| Formula | Symmetry | System | Method | Result |
|---|---|---|---|---|
| GeNb<sub>9</sub>O<sub>9</sub>Br<sub>20</sub>F | Cm, monoclinic | - | DFT (r2SCAN) | calculated E<sub>gap</sub> 1.2 eV |
| Zn3V2O8 | Cmce | - | DFT (r2SCAN) | net spin moment 0.0 μ_B/atom |
| AgLuBaTe<sub>3</sub> | Cmcm, orthorhombic | temperature: 300 | hybrid DFT (HSE06) | lattice thermal cond. κ<sub>latt</sub> ∥ c (T = 300 K, HSE06, Boltzmann eq.) 0.95 W/(m K) |
| Lu<sub>2</sub>O<sub>4</sub> | C2/m, monoclinic | - | DFT (r2SCAN) | shear modulus 78 GPa; elastic modulus (E) 203 GPa |